Formula	Symmetry	Case	Theory	Remark	Result
intermetallic AgIn	P-6m2, No. 187	+2% (11-20) biaxial strain, out-of-plane dimension fixed	PBEsol	doubtful	elastic strain energy 7.931 meV atom⁻¹
strontium scandium tantalum oxide (Sr2ScTaO6)	P4/mmm, No. 123	-	r2SCAN	-	ρ_calc 6.172 g/cm^3; mean nearest-neighbour distance 2.136 angstrom; cell length a 4.045 angstrom; lattice parameter c 8.174 angstrom; average distance from the Sc site to its 6 nearest neighbors 2.064 angstrom